First-principles data

compound & symmetry & case & functional & remark & initial-state Ti 2p core-level binding energy shift relative to the pristine crystal, averaged over 2 atoms at 3.0 Å from the defect center (lower value of 2 inequivalent site types at that distance) [eV] & initial-state Ti 2p core-level binding energy shift relative to the pristine crystal for an atom 3.0 Å from the defect center (higher value of 2 inequivalent site types at that distance) [eV] & initial-state shift in Ti 2p core-electron binding energy (ΔCEBE) from its perfect-crystal value, for a single atom 3.2 Å from the defect center [eV] & initial-state Ti 2p BE shift vs. pristine bulk (one atom at 3.7 Å from the defect center, lower-valued of 2 distinct environments there) [eV] & average initial-state Ti 2p core-level shift (CLS, binding-energy scale) from pristine bulk for 2 atoms in the shell 3.7 Å from the defect center, higher in value of the shell's 2 environments [eV] \\
\hline
anatase titanium dioxide & I4$_1$/amd, #141 & Zn substitutional on Ti, charge state 0 & r2SCAN meta-GGA & such values missed their lab check, which had only other elements; metastable, as the same atoms form a lower defect & -0.23 & -0.17 & -0.49 & -0.28 & -0.18 \\